{"compound": "PdNi3B2", "space_group": "Fmm2", "method": "BEEF-vdW", "DOS within ~0.2 eV of E_F [states/eV per atom]": 0.596}
{"compound": "NaMg₂InSe₄", "space_group": "Ama2", "method": "r2SCAN", "effective mass of electrons [mₑ]": 0.20}
{"compound": "MnFePtCo", "space_group": "Imm2", "method": "r2SCAN", "DOS within ~0.4 eV of E_F [states/eV per atom]": 0.890, "maximum spin magnetic moment on a single atom [μB]": 3.431}
{"compound": "ScSeF", "space_group": "C2/m", "method": "vdW-DF-cx", "volume per atom [Å3/atom]": 18}